DFT results

formula & space group & system & method & remark & result \\
\hline
ordered In$_{0.25}$Ga$_{0.25}$Al$_{0.5}$P & P-42m, no. 111 & uniaxial [001] strain of +0.8% & GFN1-xTB (tight binding) & - & frequency of the lowest Γ-point optical mode (negative values denote imaginary frequencies) 70.96 cm⁻¹ \\
ordered Mg$_{0.2}$Cd$_{0.8}$Se & R3m, no. 160 & - & PET-OMAD-S (machine-learned potential) & - & E$_{f}$ -0.7 eV atom⁻¹ \\
KAgGa2S4 & I-42m & - & evGW0@r2SCAN & - & calculated band gap E$_{g}$ 2.6 eV \\
RbAgInF$_{6}$ & C2, no. 5 & - & PBEsol & - & shear modulus (VRH average) 9.60 GPa; Hill Young's modulus E$_{H}$ 25.52 GPa; polycrystalline Poisson's ratio ν (Hill average) 0.329; longitudinal wave velocity of the polycrystalline aggregate 3.049 km/s; v$_{t}$ (polycrystal) 1.539 km/s; θ$_{D}$ from the mean sound velocity 191.8 K \\
Ca2Ge4AsP3 & Pm & - & SCAN+rVV10 & - & density of electronic states g(E) within roughly 0.4 eV on either side of the Fermi level 0.085 states/eV per atom \\
LaYS$_{2}$ & P4/mmm, no. 123 & - & r2SCAN & - & V/N 23 Å³/atom \\
LaPdZnGe$_{2}$ & I-4m2, no. 119 & (110) in-plane biaxial strain of +2% & r2SCAN & - & ε$_{zz}$ (z normal to the (110) plane) -1.725 % \\
ordered Sn$_{2.5}$Ge$_{0.5}$C$_{2}$ & Imm2, no. 44 & - & PET-MAD-S 1.6 (machine-learned potential) & - & V/N 18 Å³/atom \\
Rb2TiCl4Br2 & I4/mmm & +0.8% biaxial strain in the (001) plane & PET-OMat-S+D3(BJ) (machine-learned potential) & - & total energy per atom referenced to zero strain 0.209 meV per atom; mean biaxial stress (tension positive) 0.141 GPa \\
MgHf3As4 & Pm-3m & - & MACE-MPA-0 (machine-learned potential) & - & frequency of the lowest Γ-point optical mode (negative values denote imaginary frequencies) 31.57 cm⁻¹ \\
HfPt$_{2}$Ga & P6$_{3}$/mmc, no. 194 & (11-20) in-plane biaxial strain of -0.75% & HSE06 & - & V/N 17 Å³/atom \\
Ba$_{2}$Cd$_{2}$O$_{2}$SeTe & P3m1, no. 156 & in the unit cell of Ba$_{2}$Zn$_{2}$O$_{2}$SeTe & r2SCAN & - & average nearest-neighbor distance 2.354 Å; average distance from the Cd site to its first coordination shell 2.100 Å \\
MgYIr$_{2}$Ga$_{2}$ & P-3m1, no. 164 & - & PBEsol & without LO-TO splitting & ω$_{max}$(Γ) 301 cm⁻¹ \\
ordered Hg$_{0.5}$Zn$_{0.5}$Se$_{0.75}$S$_{0.25}$ & C2, no. 5 & - & r2SCAN & - & E$_{f}$ -0.6 eV atom⁻¹ \\
NaScRuH$_{6}$ & F-43m, no. 216 & - & evGW0@r2SCAN & - & calculated E$_{g}$ (direct) 4.026 eV \\
HfPtS$_{2}$Se$_{2}$ & P-3m1, no. 164 & - & HSE12 & - & calculated E$_{g}$ (direct) 2.041 eV \\